formula	case	theory	remark	result
monoclinic P21/c ZrO₂ with 6.25% cation-site Mg doping and 3.12% of O sites vacant for charge compensation	on a (001) polar-phase template at 0% epitaxial strain, in its own energetically favored orientation, one Zr₃₀Mg₂O₆₂ quasirandom configuration	r²SCAN+rVV10	not checked against measurements	tr(ε^S)/3 (static, relative) 18.7; out-of-plane static permittivity at fixed strain, long axis along the film normal and twofold axis in plane 16.2; average high-frequency dielectric constant ε∞ 4.74; lowest principal static dielectric constant at constant strain 16.1; intermediate principal static κ at fixed strain 20.0; largest principal low-frequency dielectric constant, clamped (fixed strain) 20.2
a (100) superlattice of rutile TiO2 and HfO2	1 and 1 cation planes in turn, stress-free, space group Cmm2, the ideal rutile cell's axes, single domain at 0 K and fixed strain	LDA	the same calculation in r2SCAN+rVV10 missed its lab check; the cell is polar, so this may be a frozen ferroelectric's response; undoped rutile TiO2 comes out much too soft	isotropic average of the static dielectric tensor 36.1; static permittivity ε⊥ perpendicular to the layers 37.6; εs along a 37.6; b-axis static dielectric constant 37.6; c-axis static dielectric constant 33.2
Pca2₁ ZrO₂ with 6.25% Y on cation sites, compensated by vacancies on 1.56% of O sites	(001) film, +1% biaxial strain, one Zr₃₀Y₂O₆₃ SQS	r²SCAN+rVV10	not checked against measurements	tr(ε^S)/3 (static, relative) 26.3; static dielectric constant normal to the film at fixed strain 28.8; average high-frequency dielectric constant ε∞ 4.96; static dielectric constant along the long a axis at fixed strain 21.8; ε22(0), electronic plus ionic, at fixed strain 28.1; εcc(0) at fixed strain, c being the polar axis 28.8
polar orthorhombic (Pca21) HfO2 with Al on 12.5% of the cation sites and compensating vacancies on 3.12% of the O sites, with the dopants clustered on neighbouring sites	stress-free, Hf28Al4O62 cell	LDA	-	tr(ε^S)/3 (static, relative) 20.3; static dielectric constant along the long a axis at fixed strain 17.6; ε22(0), electronic plus ionic, at fixed strain 21.8; εcc(0) at fixed strain, c being the polar axis 21.5